Sn2Cr3S8 (C2/m) by MACE-MPA-0 (machine-learned potential) -> enthalpy of formation -0.54 eV per atom